Calculated properties

formula, symmetry, theory, ratio of absorption cross-section to particle volume for a small sphere suspended in water at wavelengths of 400 to 700 nm [μm²/μm³], ratio of absorption cross-section to particle volume for a small sphere suspended in water at wavelengths of 700 to 1350 nm [μm²/μm³]
Zn₂MgBa₂, C2/c, r²SCAN, 33, 5.2
ScZrW4, F-43m, r²SCAN, 10, 4.1
In₂Au₇AgSb₂, C2/m, r²SCAN, 17, 2.0
InIrRhHf, F4̄3m, r²SCAN, 12, 6.9
Pd₆BaGe₄, P6̄m2, r²SCAN, 19, 6.2
Ga₃Pt₄MgBa₂, P4̄m2, r²SCAN, 26, 6.7
TlPd₂, Pnma, r²SCAN, 21, 4.3
Al₃Au₆Ca₂, R3̄c, r²SCAN, 22, 4.4
Al₃Zn₄AuY₂, P4̄m2, r²SCAN, 15, 6.4
Mo₅V₄Ti, P4/mmm, r²SCAN, 10, 4.1
La4Sn2O, I4/mmm, r²SCAN, 17, 6.6
PtYSr₂O₆, Fm3̄m, r²SCAN, 2.8, 2.1
Ga₆Zn₂Sr, P4/mmm, r²SCAN, 6.3, 1.8
Au₂Pd₈Te, C2/m, r²SCAN, 18, 4.2
Ca2Cu2Ga, Immm, r²SCAN, 34, 5.0
CaRu2Zn3, P6/mmm, r²SCAN, 19, 5.6
In₂PdMg₂, I4₁/amd, r²SCAN, 15, 2.7
RhMgSi, Pnma, r²SCAN, 19, 5.8
CsCl-type iron monosilicide, -, r²SCAN, 10, 5.1
GaAl3, Pmmm, r²SCAN, 2.2, 0.84
SrY2Ni4Ga2, C2/m, r²SCAN, 20, 5.9
Ni₃SrB, Imma, r²SCAN, 22, 4.8
AuY₂C, P6₃/mmc, r²SCAN, 13, 6.9
ZnRh₂La₂, Immm, r²SCAN, 13, 6.0
ScIrIn2, Cmcm, r²SCAN, 12, 6.1
Sn₆AuPd₃, R3̄m, r²SCAN, 13, 3.9
Ni₄Sr₂GeSi, P3̄m1, r²SCAN, 27, 6.6
La₄SbTe₇, P4̄m2, r²SCAN+rVV10, 11, 13
Au₂Ag₂Sb, P4/mbm, r²SCAN, 16, 3.4
SnPt₇P₂, I4/mmm, r²SCAN, 14, 3.5
Al₄Pt₃RuLa₂, P4̄m2, r²SCAN, 20, 5.4
Ca8Mg2Sn, Immm, r²SCAN, 43, 7.6